DFT results

r2SCAN run on Ti2NbP2 (P4/mbm) finished: shear modulus = 93.5 GPa, tensile modulus = 236 GPa, Poisson's ratio = 0.26, density = 5.65 g/cm^3, inverse volume compressibility = 165 GPa, universal anisotropy index A^U = 0.14
r2SCAN run on Ta4Nb3W (P4/mmm, No. 123) finished: shear modulus = 52.5 GPa, tensile modulus = 145 GPa, Poisson's ratio = 0.38, density = 13.9 g/cm^3, inverse volume compressibility = 202 GPa, universal anisotropy index A^U = 0.14
r2SCAN run on Sr2MnZn3Ge4 (P-4m2, No. 115) finished: shear modulus = 42.1 GPa, tensile modulus = 104 GPa, Poisson's ratio = 0.23, density = 5.84 g/cm^3, inverse volume compressibility = 65.2 GPa, universal anisotropy index A^U = 0.14
r2SCAN+rVV10 run on BaAuBi (P63/mmc) finished: shear modulus = 26.0 GPa, tensile modulus = 65.7 GPa, Poisson's ratio = 0.27, density = 9.33 g/cm^3, inverse volume compressibility = 43.0 GPa, universal anisotropy index A^U = 0.38
r2SCAN run on BaNiIn4 (Cmcm, No. 63) finished: shear modulus = 31.4 GPa, tensile modulus = 78.1 GPa, Poisson's ratio = 0.24, density = 7.28 g/cm^3, inverse volume compressibility = 50.4 GPa, universal anisotropy index A^U = 0.23
r2SCAN run on LaRh2GeSi (I4mm) finished: shear modulus = 76.9 GPa, tensile modulus = 192 GPa, Poisson's ratio = 0.25, density = 8.15 g/cm^3, inverse volume compressibility = 124 GPa, universal anisotropy index A^U = 0.56
r2SCAN run on Nb4AlC2S (P-6m2, No. 187) finished: shear modulus = 118 GPa, tensile modulus = 294 GPa, Poisson's ratio = 0.24, density = 6.65 g/cm^3, inverse volume compressibility = 188 GPa, universal anisotropy index A^U = 0.28
r2SCAN run on Hf2CrPd (P4/mmm, No. 123) finished: shear modulus = 50.7 GPa, tensile modulus = 135 GPa, Poisson's ratio = 0.33, density = 12.3 g/cm^3, inverse volume compressibility = 127 GPa, universal anisotropy index A^U = 0.98